Computed values

Q: What does ωB97X-D3(BJ) give for the gas-phase ligand exchange NbF5 + Si2H6 → NbHF4 + SiH3SiH2F?
A: The r(Nb–H) for the bond formed in the first product is 1.73 Å, the MBO(Nb–H) for the new bond in the first product is 0.96, the partial atomic charge (Hirshfeld) on Nb in product 1 is 1.05 e, the Si-F bond length in the second product (bond formed by the reaction) is 1.61 Å, the Mayer bond order of the new Si-F bond in the second product is 1.06 and the Si Hirshfeld charge (reaction site, product 2) is 0.33 e.

Task: estimate the ωB97X-D3(BJ) result for the ligand-exchange pathway from Nb(CH₃O)₅ + Si₂H₆ to NbH(CH₃O)₄ + CH₃OSiH₂SiH₃ in the gas phase.
Answer: r(Nb–H) for the bond formed in the first product 1.77 Å, MBO(Nb–H) for the new bond in the first product 0.95, partial atomic charge (Hirshfeld) on Nb in product 1 0.90 e, Si-O bond length in the second product (bond formed by the reaction) 1.65 Å, Mayer bond order of the new Si-O bond in the second product 1.14 and Si Hirshfeld charge (reaction site, product 2) 0.29 e